Computed values

crystal, system, functional, remark, result
the reaction SiH2CH3* → SiHCH3* + H* on Ni/Si-terminated NiSi(111), -, rev-vdW-DF2, not checked against measurements, energy of reaction with all species adsorbed separately -0.46 eV
surface reaction CCO_ads → C2_ads + O_ads on single-crystal Mo(321), -, RPBE//rev-vdW-DF2, not checked against measurements, energy of reaction with all species adsorbed separately -1.56 eV
amorphous Si3N4 with 4.3×10¹⁴ cm⁻² NH2 and 4.3×10¹⁴ cm⁻² NH, "reaction C3H8Cl2NSi* + H* → C3H9Cl2NSi at a full inhibitor layer of trichloro(propyl)silane (bound by Si(nPr)Cl3 + H* → SiC3H7Cl2* + HCl; 2.6 per nm²), lateral cell area: 1.16 nm²", ωB97M-V//r²SCAN+rVV10, r2SCAN+rVV10 missed its lab check on layers' densities and losses; its edge-sharing tetrahedra may be unusually reactive; one patch of a glass that a learned potential made; other bonds change too; the slab has a lower form, "ΔE_r (products adsorbed on the surface) 2.41 eV; reaction energy ΔE, products fully separated 3.46 eV; reaction energy for desorption of the gaseous product 1.05 eV"
elementary step Si3H8* + * → SiH3SiH2* + SiH3* on Si-terminated TaSi2(10-12), -, RPBE//rev-vdW-DF2, not checked against measurements, energy of reaction with all species adsorbed separately -0.95 eV
a-HfO2 with a surface OH coverage of 6.7 per nm², "reaction OH* + CF3C2H4SH → C3H4F3S* + H2O, lateral cell area: 1.19 nm²", r²SCAN+rVV10, not checked against measurements; one patch of a glass that a learned potential made, E(adsorbed products) − E(separated reactants) -1.05 eV; reaction energy between isolated reactants and isolated products 0.58 eV; reaction energy for desorption of the gaseous product 1.63 eV
clean ruthenium (0001) surface, "reaction CH3S* → CH3* + S* at a full inhibitor layer of methanethiol (bound by MeSH → CH3S* + ½ H2; 6.3 per nm²), lateral cell area: 1.57 nm²", optB88-vdW//r²SCAN+rVV10, r2SCAN+rVV10 missed its lab check on layers' densities and losses; the products may lie far above their lowest places, ΔE_r (products adsorbed on the surface) 0.04 eV
Al(CH3)2Cl* + IrF6* -> Al(CH3)2ClF* + IrF5* on Al/Ir-terminated IrAl (110), -, r²SCAN+rVV10//rev-vdW-DF2, this method puts whole depositions too far uphill; the surface itself rearranges, energy of reaction with all species adsorbed separately -2.45 eV
"stepped 4H-SiC(000-1) surface with bilayer steps, H-terminated except at the reaction site", "reaction SiH2Cl* + H* → SiH2* + HCl(g) (elimination from an adsorbed fragment; the group's Cl leaves with the other site's H, and its Si atom bonds to that site) at two neighbouring atoms of a step's edge (Si-SiH2Cl and Si-H), 2.62 nm² slab cell", HSE06-D3(BJ)//r²SCAN+rVV10, not checked against measurements, "E_rxn to fully separated products 2.40 eV; ΔE_r to the adsorbed product state, prior to desorption 2.09 eV; energy cost of desorbing the gaseous product from the surface 0.31 eV"
Al(CH3CH(CH2)CH3)3F* + RuF4* → Al(CH3CH(CH2)CH3)2F* + Ru(CH3CH(CH2)CH3)F4* on the Al-terminated RuAl(100) surface, -, r²SCAN+rVV10//rev-vdW-DF2, this method puts whole depositions too far uphill, energy of reaction with all species adsorbed separately -0.08 eV
reaction Sc(N(CH3)2)2* → Sc(N(CH3)2)* + N(CH3)2* on Al/Sc-terminated Al3Sc(111), -, optB88-vdW//rev-vdW-DF2, this method puts whole depositions too far uphill, energy of reaction with all species adsorbed separately 0.67 eV
the reaction SiHF2* → SiF2* + H* on Rh(111), -, rev-vdW-DF2, not checked against measurements, energy of reaction with all species adsorbed separately -1.04 eV
"model SiOCH: methylated a-SiO2, 2.8 Si-CH3 nm⁻², 1.4 OH nm⁻²", "reaction O-[C4H12NSi]* + Ru(EtCp)(NC4H4) → O-Ru(NC4H4)* + [C4H12NSi]EtCp (Ru(EtCp)(NC4H4) = (ethylcyclopentadienyl)(pyrrolyl)ruthenium) at a full inhibitor layer of bis(dimethylamino)dimethylsilane (bound by SiMe2(NMe2)2 + H* → SiC4H12N* + C2H7N; 0.7 per nm²), lateral cell area: 1.45 nm²", HSE06-D3(BJ)//r²SCAN+rVV10, not checked against measurements; one patch of a glass that a learned potential made; the slab may have a lower form, E(adsorbed products) − E(separated reactants) 2.98 eV; reaction energy between isolated reactants and isolated products 3.94 eV
clean Si(001)-(2×1) apart from the reaction site, "reaction SiH3* → SiH2* + H* (decomposition of an adsorbed fragment; the group's H moves to a surface Si atom that is bonded to its site, and its Si atom bonds to a surface Si atom that is bonded to its site) at neighbouring atoms of two dimers in one row (Si-SiH3 and Si-H), 2.36 nm² slab cell", rev-vdW-DF2//r²SCAN+rVV10, not checked against measurements, reaction energy for forming the product at the most favorable site found -0.91 eV
the reaction Mo(N(CH3)2)3N* → Mo(N(CH3)2)3* + N* on Mo/N-terminated β-Mo2N(001), -, optB88-vdW//rev-vdW-DF2, this method puts whole depositions too far uphill, energy of reaction with all species adsorbed separately -0.06 eV
the reaction Ti(N(CH3)2)(NH2)* → Ti(N(CH3)2)(NH)* + H* on N/Ti-terminated TiN(100), -, r²SCAN+rVV10//rev-vdW-DF2, this method puts whole depositions too far uphill, energy of reaction with all species adsorbed separately 0.59 eV
reaction Cu(P(CH3)3)(Cp)* + O* → Cu(cyclo[CCHCHCHCH])(P(CH3)3)* + OH* on Cu(111), -, r²SCAN+rVV10//rev-vdW-DF2, this method puts whole depositions too far uphill, energy of reaction with all species adsorbed separately -1.26 eV